{"formula": "β-Si3N4(0001) slab terminated by 6.0 NH2 and 6.0 NH per square nanometer of surface", "case": "N atom (in C6H18HfN3; bonded to 2 H and Hf; accepting an H bond from N) of the adsorbed product of the step N-Hf(NEtMe)3* + NH3 → N-Hf(NH2)(NEtMe)2* + HNEtMe (earlier: Hf(NEtMe)4 binds at N-H and loses NEtMe as HNEtMe), coverage = 0.67/nm2", "xc": "HSE06 ΔSCF on r2SCAN+rVV10 geometries", "remark": "not checked against measurements; the product may have lower forms", "ΔBE(N 1s) vs. gas-phase NH3 (reference N bonded to 3 H) [eV]": -4.28}
{"formula": "HfO2(001) (monoclinic, hydroxylated, bridging OH at 7.6 nm⁻²)", "case": "N atom (in C6H18HfN3; bonded to 2 C and Hf, and to Hf of the surface) of the adsorbed product of the step O-H* + Hf(NMe2)4 → O-Hf(NMe2)3* + HNMe2, coverage = 0.95/nm2", "xc": "PBEsol ΔSCF on r2SCAN+rVV10 geometries", "remark": "not checked against measurements; the product may have lower forms", "N 1s BE shift from N attached to 2 C and one Hf in TDMAHf vapor [eV]": -0.04}
{"formula": "α-cristobalite SiO2(101) surface with 4.9 single silanol groups per nm²", "case": "N atom (in C2H6NSi; bonded to 2 C and Si; accepting an H bond from O) of the adsorbed product of the step O-SiH(NMe2)2* → O-SiH(NMeCH2)* + HNMe2 (earlier: SiH(NMe2)3 binds at O-H and loses NMe2 as HNMe2), coverage = 0.61/nm2", "xc": "HSE06 ΔSCF on r2SCAN+rVV10 geometries", "remark": "not checked against measurements; the product may have lower forms", "ΔE_B(N 1s) relative to gas-phase 3DMAS (N bound to 2 C and Si) [eV]": 0.69}
{"formula": "bare Ru(0001)", "case": "N atom (bonded to 2 C and Ti, and to Ru of the surface; one of 3 alike) of intact adsorbed Ti(NMe2)4, coverage 0.99 per nm²", "xc": "RPBE ΔSCF on r2SCAN+rVV10 geometries", "remark": "not checked against measurements", "Fermi-referenced N 1s BE plus the adsorbate-free surface's work function, minus the 1s BE of nitrogen bonded to 2 C and Ti in gas-phase TDMAT [eV]": 0.75}
{"formula": "clean C54 TiSi2(001) surface", "case": "N atom (bonded to 2 C and Si, and to Ti of the surface; one of 2 alike) of intact adsorbed SiH2(NEt2)2, coverage = 0.64/nm2", "xc": "PBEsol ΔSCF on r2SCAN+rVV10 geometries", "remark": "not checked against measurements; the thin slab distorts; the surface is metastable, as it has a lower form; partly dissociated, with a bond stretched by over 18%", "core-level N 1s binding-energy shift (relative to N bonded to 2 C and Si in gaseous SiH2(NEt2)2, after adding the adsorbate-free surface's work function) [eV]": -1.47}
{"formula": "Si(111) slab with every first-layer Si singly terminated by H", "case": "N atom (in N2, which has no bond to the surface; bonded to N; one of 2 alike) of reacted N2O (split into N2 (with no bond to the surface) and O (on Si)), coverage = 0.87/nm2", "xc": "r2SCAN ΔSCF on r2SCAN+rVV10 geometries", "remark": "not checked against measurements; other products may be lower; less sure, as electrons probably drifted into a level that the hole pulls down; a charge-transfer final state, so the main line may lie higher", "ΔE_B(N 1s) relative to N-bound N in N2O gas [eV]": -2.34, "final-state effect on the nitrogen 1s core-level shift from nitrogen bonded to another N atom in an isolated N2O molecule [eV]": -2.38}
{"formula": "slab of Al0.25Ga0.75N with Si3N4-covered polar faces", "case": "N atom (bonded to 1 H at 1.02 Å, 1 Al at 1.92 Å and 2 Ga at 1.94 to 1.97 Å; 3.5 Å from the defect's centre; 0.8 Å into the Al0.25Ga0.75N from the interface at the N face (000-1) of Al0.25Ga0.75N) at an N vacancy (charge +3; 2.3 Å into the amorphous Si3N4 from the interface at the N face (000-1) of Al0.25Ga0.75N) in a stack", "xc": "HSE06 ΔSCF", "remark": "atoms' shifts narrowly missed their lab check; one small model of the interface; includes a wider rearrangement of the stack", "N 1s BE shift vs. the same atom without the defect [eV]": 0.78}
{"formula": "aluminum nitride", "case": "P_Al defect, charge -2, atom: N with 1 P at 1.85 Å and 3 Al at 1.85 to 1.90 Å, 1.8 Å from the defect", "xc": "PBEsol ΔSCF on r2SCAN geometries", "remark": "such values missed their lab check", "N 1s core-level shift (CLS) referenced to the ideal bulk crystal [eV]": -0.70}
{"formula": "pristine (0001) facet of α-phase Al2O3", "case": "N atom (bonded to 2 C and Si, and to Al of the surface) of intact adsorbed SiMe3(NMe2), coverage = 0.73/nm2", "xc": "PBEsol ΔSCF on r2SCAN+rVV10 geometries", "remark": "not checked against measurements", "XPS chemical shift of N 1s with respect to N bonded to 2 C and one Si in gaseous (dimethylamino)trimethylsilane [eV]": 1.13}
{"formula": "uncovered (110) face of tungsten", "case": "N atom (in C5H16NSi2; bonded to H and 2 Si, and to W of the surface) of reacted SiMe3(NHSiMe3) (split into C5H16NSi2 (on W) and CH3 (on W)), coverage = 0.88/nm2", "xc": "PBEsol ΔSCF on r2SCAN+rVV10 geometries", "remark": "not checked against measurements; other products may be lower", "core-level N 1s binding-energy shift (relative to N bonded to H and 2 Si in gaseous SiMe3(NHSiMe3), after adding the adsorbate-free surface's work function) [eV]": 0.09}
{"formula": "Mo(110)-(2×1) with 0.5 ML of O in threefold hollow sites", "case": "N atom (in H3N2; bonded to 2 H and N, and to Mo of the surface) of the adsorbed product of the step N2H4 → NHNH2* + H* (N2H4 dissociates at a bond to H), coverage = 0.89/nm2", "xc": "PBEsol ΔSCF on r2SCAN+rVV10 geometries", "remark": "not checked against measurements; the product may have lower forms", "N 1s core-level shift (CLS) referenced to N with 2 H and one N as neighbors in the free N2H4 molecule, with the surface's pre-adsorption work function added [eV]": -0.18}
{"formula": "cubic diamond (carbon)", "case": "N_C–V_C center, charge +1, atom: N with 3 C at 1.48 Å, part of the defect", "xc": "HSE06 ΔSCF on r2SCAN geometries", "remark": "such values missed their lab check", "N 1s core-level shift with respect to N_C in the +1 charge state [eV]": -3.31}